First-principles data

## Sr3Mg2Au3Sn (Amm2, no. 38), (010) facet, 13.5 Å slab
GGA-PBEsol results
work function Φ: 2.8 eV

## SnSb2Te4 (R-3m, no. 166), As_Sn, on 1 of 4 sublattice sites
HSE results
calculated largest energy gap near the Fermi level: 0.294 eV
calculated energy separation between the highest filled and lowest empty states: 0.000 eV

## Rb2SrSn2Se4 (C2/m, no. 12), (010) facet, 8.4 Å slab
HSE results
mean NN distance: 2.764 angstrom
extent of the slab's atomic coordinates along the surface normal: 7.991 angstrom
shortest nearest-neighbor distance: 2.525 angstrom

## Y8Sb3PTe4 (R-3m, no. 166), Bi_Sb, on 1 of 6 sublattice sites
GGA-PBEsol results
electronic density of states near the Fermi level (within about 0.4 eV): 0.391 states/eV per atom

## CaPdAl2Ge (Fmm2, no. 42)
HSE results
volume: 19 Å³ per atom

## RhPt4Al5 (P4/m), neutral Al vacancy (8-fold site), 30-atom cell
r²SCAN results
electronic density of states near the Fermi level (within about 0.4 eV): 0.399 states/eV per atom

## NbPtGe (Pnma, no. 62)
MACE-MPA-0 (machine-learned potential) results
volume: 16 Å³ per atom

## Hf10Pd5Pt (P4/mmm, no. 123), intermediate defect pair
r²SCAN results
electronic density of states near the Fermi level (within about 0.4 eV): 0.699 states/eV per atom
energy of the pair relative to the two isolated defects: 0.001 eV